Simulation summary

Mo substituting for Te in α-TeO2 (space group P41212) (25% Mo) was studied in mBJ, where its total spin magnetic moment of the cell equals 2 μ_B and its maximum atom-resolved spin moment equals 1.691 μ_B.

The (10-10) surface of Ti4Ir3 (space group P63/m) (12.9 Å film) was studied in r2SCAN, where its E_surf equals 2.44 J/m².

Within HSE06, a substitutional Pd impurity at the Sn site in stannite-type CdCu₂Se₄Sn (1 of 4 replaced) is found to have a calculated energy separation between the highest filled and lowest empty states of 0.000 eV.

Within r2SCAN+SOC, a neutral Rh vacancy in NbRh2Zn (space group I4/mmm) (32-atom cell) is found to have a DOS near EF (about ±0.4 eV) of 0.432 states/eV per atom.